First-principles data

amorphous indium aluminum zinc oxide with In:Al:Zn = 1:1:1 / r2SCAN (remark: a learned potential made the glass; not checked against measurements) / population of 4-fold In sites as a share of all In 8 % / population of 5-fold In sites as a share of all In 52 % / population of 6-fold In sites as a share of all In 39 %
gas-phase ion-pair formation e⁻ + FeCpCl(CO) → FeCpCl⁻ + CO⁺ + e⁻ / r2SCAN-D4//ωB97X-D3(BJ) (remark: not checked against measurements; a ground state's spin is unsure) / thermodynamic threshold energy at 0 K 13.59 eV
Σ9 (110) twist grain boundary in fcc Al / RPBE (remark: not checked against measurements; the cut leaves faces that lie above the crystal's plain ones) / work of separation into two free surfaces 1.36 J m⁻²
polar orthorhombic (Pca21) HfO2 with Sr on 3.12% of the cation sites and compensating vacancies on 1.56% of the O sites, (001) film at +2% biaxial strain, one quasi-random Hf31SrO63 cell / r2SCAN+rVV10 / Bader charge of Sr (average) 1.60 e / Bader charge of Hf (average) 2.73 e / Bader charge of O (average) -1.37 e
a-InGaZnO (In:Ga:Zn = 4:1:1), In atom (with a share of the trapped electrons; neighbours O at 2.12, 2.25, 2.27 and 2.64 Å; nearest metal In at 3.19 Å; 2.48 Å from the defect) at interstitial H (charge -1; as a hydroxyl; nearest metals In at 2.5 Å, Zn at 2.6 Å, In at 2.7 Å, In at 2.7 Å and In at 3.0 Å) / r2SCAN ΔSCF (remark: not checked against measurements; a learned potential made the glass; it may ionize in a larger cell; metals trap two of the electrons, and in HSE06 such forms are almost never as stable as charge +1; without the cell's charged background, about 0.2 eV higher per unit of positive charge) / In 3d core-level binding energy shift relative to the In average in the defect-free film -0.73 eV
the reaction Si2Cl6* → SiCl2SiCl3* + Cl* on Si-terminated C54-TiSi2(111) / harmonic transition-state theory on r2SCAN+rVV10//rev-vdW-DF2 (remark: the same calculation in rev-vdW-DF2 missed its lab check on barriers) / log10 k_fwd (s⁻¹) at 200 °C 6.6 / log10 k_fwd (s⁻¹) at 300 °C 7.6 / log10 k_fwd (s⁻¹) at 400 °C 8.3 / log10 of the backward rate constant in site⁻¹ s⁻¹ at 300 °C and unit coverages 0.2 / log10 of the reactive sticking coefficient at 300 °C -5.5
polar orthorhombic (Pca21) Hf0.5Zr0.5O2 with La on 12.5% of the cation sites and Ta on 12.5% of the cation sites, stress-free, one quasi-random Hf12Zr12La4Ta4O64 cell, single domain, axis 1 the long one and 3 along the polarization as counted from fluorite / r2SCAN+rVV10 (remark: not checked against measurements; the polar phase is strongly distorted; uncertain, as one strain is very soft) / piezoelectric modulus d33 -8.1 pm/V / piezoelectric modulus d31 -15.1 pm/V / piezoelectric modulus d32 -1.6 pm/V / piezoelectric modulus d15 -19.7 pm/V / piezoelectric modulus d24 17.6 pm/V
Co (cobalt) [No. 194], unsupported Ø 1.27 nm nanowire with [2-1-10] axial orientation, made, 30 atoms per repeat, 300 K, current along the wire / r2SCAN on rescaled PBEsol geometries (remark: not checked against measurements; the k-mesh may miscount a channel) / ballistic Landauer conductance 19.8 G₀ / Sharvin conductance per unit area 1.19 ×10¹⁵ S/m² / ballistic G/A as a fraction of the bulk value 1.12 / conductivity normalised by its bulk value at the same constant τ 1.12 / ratio of majority-spin to total ballistic conductance 50 %
bare Ru(0001), Sn atom (bonded to 3 Ru of the surface) of reacted SnCl4 (split into Sn (on Ru) and 4 × Cl (on Ru)), coverage 0.99 per nm² / r2SCAN on r2SCAN+rVV10 geometries (remark: other products may be lower) / Q_Bader of Sn (ground state) 0.45 e / final-state Bader charge of Sn, including the core-hole charge 0.26 e / ΔN_Bader of the adsorbate (core-hole state minus ground state, overestimates charge transfer) 1.17
α-gallium(III) nitride, hydrogen interstitial defect next to phosphorus substituting for nitrogen, charge 0, spin 1/2, about Cs symmetry / HSE06 (remark: this charge is never the stable one) / total spin-up minus spin-down population of the Ga atoms 0.26 electrons / total spin-up minus spin-down population of the H atoms 0.36 electrons / total spin-up minus spin-down population of the N atoms 0.22 electrons / total spin-up minus spin-down population of the P atoms 0.16 electrons
a-SiO2 slab with 4.1 surface OH per nm², reaction [C2H3O2]* + Ru(PhEt)(Et-chd) → [C2H3O2]Ru(PhEt)* + Et-chd (Ru(PhEt)(Et-chd) = (1-ethyl-1,4-cyclohexadiene)(ethylbenzene)ruthenium) at a full inhibitor layer of acetic acid (bound by AcOH + OH* → C2H3O2* + H2O; 3.4 per nm²), 1.45 nm² cell, gas at 10 Pa / transition-state theory on HSE06-D3(BJ)//r2SCAN+rVV10 (remark: not checked against measurements; from a constrained structure, not a true saddle; one patch of a glass that a learned potential made; the products lie above the transition state; the slab has a lower form; with estimated vibrations) / Arrhenius activation energy of the surface reaction starting from the adsorbed state at 250 °C 2.47 eV / log10 of the first-order rate constant for reaction of the adsorbed species, in s⁻¹, at 250 °C -10.8 / lg of the reactive collision probability at the surface at 250 °C -23.3
La(Hf) substitutional point defect at the 180° domain wall with (010) wall plane in FE orthorhombic Pca2_1 Hf0.5Zr0.5O2, with the tetragonal pattern kept and the polar layers in register, cations ordered in planes that alternate along c, charge -1, defect at (0, 0, 0) of the non-polar parent's cell, one defect per 53 Å² of wall, wall moving with oxygen staying in its cation tetrahedron / PBEsol on r2SCAN+rVV10 geometries (remark: not checked against measurements) / pristine-wall migration barrier for the same area of wall 0.127 eV
KZrS2 [R-3m], r2SCAN structure / PBEsol (remark: the lattice has imaginary phonons at 295 K in one or more functionals) / (ρ₀λ)_a, constant mean free path 13.7 ×10⁻¹⁶ Ω m² / c-axis ρ₀λ figure of merit in the constant-mean-free-path approximation 204 ×10⁻¹⁶ Ω m² / ρ0λ from the directionally averaged conductivity in the constant-mean-free-path approximation 19.9 ×10⁻¹⁶ Ω m²
one Ta atom on free-standing monolayer 1T-TiS2 with one S vacancy in the upper face, where it lands from below / r2SCAN+rVV10 (remark: this method missed its lab check; the atom pulls one of the sheet's from its place) / z coordinate relative to the sheet's mid-plane -1.97 Å
low-density amorphous InGaZnO4 (5.24 g/cm³), O atom (bonded to 1 In, 2 Ga and 1 Zn at 1.89 to 2.31 Å), defect-free, quenched sample 5 / r2SCAN with semicore states (remark: such values missed their lab check; a learned potential made the glass) / ¹⁷O NMR quadrupolar coupling parameter C_Q 2.73 MHz
interstitial Mo in amorphous GeSe2, charge +1, Fermi level at mid-gap, mean over cells' lowest sites / r2SCAN+rVV10 on r2SCAN geometries (remark: not checked against measurements; a learned potential made the glass; the guest binds to a flaw of the glass in some cells; the glass settled further in some cells) / solution energy referenced to bulk Mo 0.11 eV / formation energy with μ_Mo set to the energy of an isolated Mo atom -5.88 eV
Mo2N(001) slab (β phase, Mo/N termination) with CH3 adsorbed / rev-vdW-DF2 / vibrational zero-point energy change accompanying adsorption 0.11 eV / net atoms-in-molecules (AIM) charge of the adsorbate -0.46 e / adsorbate-induced work function change, one adsorbate per 1.08 nm² -0.10 eV / highest unscaled harmonic adsorbate frequency ω_max 2989 1/cm
cuprite (copper(I) oxide), magnesium substituting for copper, charge +1, atom: Cu with 2 O at 1.86 Å and 1 Cu at 2.32 Å, 5.1 Å from the defect / PBEsol ΔSCF on r2SCAN geometries (remark: such values missed their lab check, which had only other elements) / Cu 2p XPS chemical shift relative to the defect-free host 0.64 eV
cubic diamond (carbon), substitutional rhodium impurity / HSE06 / highest thermodynamically stable charge state 1 e / lower end of the stable charge-state range -1 e
pair of neutral V and Fe atoms in vacuum, lowest electronic state found, relative to the separate atoms / scalar-relativistic r2SCAN (remark: not checked against measurements) / interatomic potential at 0.5 Å 1061.0 eV / interatomic potential at 0.6 Å 530.2 eV / interatomic potential at 0.7 Å 278.1 eV
(Mg, Nb)-codoped GaN in the rocksalt structure (25% and 12.5% of cation sites, respectively), stress-free, one quasi-random Ga30Mg12Nb6N48 cell / LDA (remark: the same calculation in r2SCAN+rVV10 missed its lab check) / relative energy (wurtzite phase = 0) 349.3 meV per formula unit
bare (111) face of copper, reaction HfCl4 → HfCl3* + Cl* at a full inhibitor layer of butanethiol (bound by BuSH → C4H9S* + ½ H2; 6.1 per nm²), 1.48 nm² cell / optB88-vdW//r2SCAN+rVV10 (remark: not checked against measurements; a product has no bond to the surface, and might desorb; includes a rearrangement of the surface; the inhibitors move aside, over an unknown barrier) / adsorbed-product state energy with respect to the isolated reactants 0.09 eV
wurtzite zinc(II) oxide, zinc monovacancy next to nitrogen substituting for oxygen, charge 0, spin 1/2, about C1 symmetry / DD-PBE0 on HSE06 geometries (remark: this charge is never the stable one) / total spin-up minus spin-down population of the N atoms 0.70 electrons / total spin-up minus spin-down population of the O atoms 0.26 electrons / total spin-up minus spin-down population of the Zn atoms 0.04 electrons
SiH3 adsorbed on F-precovered Mo(110) with 7.1 F atoms per nm², 1.12 nm² cell / rev-vdW-DF2 (remark: this method missed its lab check on clean surfaces; the layer rearranges into a higher form than its reference, and a lower one may exist; an adsorbed state may be short-lived) / ΔEf [SiH4(g)/H2(g) reference] -1.59 eV / change in adsorption energy relative to the clean surface (positive = weaker binding) 0.52 eV
amorphous oxide of In and Zn in the atomic ratio 1:3, Zn atom (bonded to 4 O; 3.08 Å from the defect) at an O vacancy (charge 0; the missing O was bonded to 1 In and 3 Zn; nearest metals Zn at 1.4 Å, Zn at 1.8 Å, In at 2.0 Å, Zn at 2.5 Å and Zn at 3.1 Å) / r2SCAN (remark: not checked against measurements; a learned potential made the glass; the structure isn't a minimum in HSE06; with the core hole its sign may differ) / initial-state Zn 1s binding energy relative to the average for zinc in the defect-free film 0.18 eV / initial-state ΔBE(Zn 1s) vs. the same atom without the defect 0.01 eV
wurtzite AlN with 8.33% B on the cation sublattice, (0001) film at -1% biaxial strain, one quasi-random Al44B4N48 cell / r2SCAN (remark: the same calculation in r2SCAN+rVV10 missed its lab check) / thickness-mode electromechanical coupling coefficient kt² 3.3 %
gaseous RuF3(NH2), name: amidotrifluororuthenium / ωB97M-V//ωB97X-D3(BJ) (remark: a ground state's spin is unsure) / relative electronic energy of the singlet (quintet = 0) -0.01 eV / relative electronic energy of the triplet (quintet = 0) 0.10 eV
vapor-phase oxidative addition (OA) step PtCl2(CO) + HI → PtHCl2I(CO) / ωB97M-V//ωB97X-D3(BJ) / transmission coefficient κ (Eckart tunneling, highest TS, 100 °C) 1 / transmission coefficient κ (Eckart tunneling, highest TS, 200 °C) 1 / transmission coefficient κ (Eckart tunneling, highest TS, 300 °C) 1 / transmission coefficient κ (Eckart tunneling, highest TS, 400 °C) 1
InP (indium(III) phosphide) [No. 216], under a constant hydrostatic pressure of 8 GPa, in tension along [111], other stresses relaxed, stress and strain counted from the hydrostatic state / r2SCAN / tensile stress (true) at 27.5% extension 22.3 GPa / tensile stress (true) at 30% extension 19.8 GPa
a-HfO2 slab with 6.7 surface OH per nm², reaction OH* + BuNH2 → C4H10N* + H2O (BuNH2 = butylamine), 1.19 nm² cell, gas at 10 Pa / transition-state theory on r2SCAN+rVV10 (remark: this method missed its lab check on sticking probabilities; one patch of a glass that a learned potential made) / log10 of the site-normalised net rate (s⁻¹) at 150 °C, parallel reactions not considered -5.6 / log10 of the site-normalised net rate (s⁻¹) at 250 °C, parallel reactions not considered -1.9 / log10 of the site-normalised net rate (s⁻¹) at 350 °C, parallel reactions not considered -1.0 / log10 of the site-normalised net rate (s⁻¹) at 450 °C, parallel reactions not considered -0.5
gas-phase reaction Al(OEt)3 + HF → AlF(OEt)2 + EtOH / CCSD(T)//PBE0-D3(BJ) (remark: not checked against measurements) / enthalpy of reaction at 298 K -45.6 kJ mol⁻¹
reaction RhCp(CO)2* → RhCp(CO)* + CO* on Rh(111) / harmonic transition-state theory on optB88-vdW//rev-vdW-DF2 (remark: the same calculation in rev-vdW-DF2 missed its lab check on barriers; it probably has a faster way to split) / log10 k_fwd (s⁻¹) at 200 °C 12.2 / log10 k_fwd (s⁻¹) at 300 °C 12.3 / log10 k_fwd (s⁻¹) at 400 °C 12.4 / log10 of the backward rate constant in site⁻¹ s⁻¹ at 300 °C and unit coverages 8.3 / log10 of the reactive sticking coefficient at 300 °C 0.0